First-principles data

LDA on r2SCAN+rVV10 geometries predicts that an MFM capacitor at V = 0 (film: Pca21 HfO2 (111), both electrodes: Ru (0001)) (6 cation planes thick, hcp Ru strained to fit the film, abrupt single-domain model, polarization counted from cubic fluorite, with 1/2 O removed for each outermost cation at its top interface, polarized away from the top interface) (remark: not checked against measurements; includes any change in the interface's reconstruction) has an energy relative to the stoichiometric interface (O2 reference at 0 K, uncorrected) of 4.14 eV per O removed.